compound & space group & case & method & remark & result \\
\hline
InGaZnO4 & P2/m & Al on Ga's site next to Zn on Ga's site, an ordered alloy & HSE & - & (−/0) level relative to the valence band maximum 0.69 eV; (−/0) level's depth below the conduction band minimum 2.29 eV \\
Al$_{2.5}$B$_{1.5}$C$_3$ & R$\bar{3}$m & disordered solid solution & r²SCAN & The cell didn't keep the structure that is given, since its atoms moved up to 1.0 Å from their sites, so its values are those of a distorted form & enthalpy of mixing 88.9 meV/atom; interaction parameter Ω 0.664 eV per shared site; ρ$_{calc}$ 2.91 g/cm^3; excess volume over the linear Vegard interpolation between end members 4.9 % \\